[r²SCAN on HSE06 geometries] monoclinic HfO2 (P21/c), Nb on Hf's site next to interstitial O, charge 0, spin 1/2, about C1 symmetry, nucleus: O with 1 O at 2.03 Å and 3 Hf at 2.08 to 2.20 Å, 2.03 Å from the atom with the most spin (remark: this charge is never the stable one; in a test radical the isotropic part was over 25% off the all-electron value): ¹⁷O hyperfine coupling (A_xx + A_yy + A_zz)/3 = -69.4 MHz, ¹⁷O dipolar hyperfine coupling T (A∥ = a_iso + 2T) = -65.0 MHz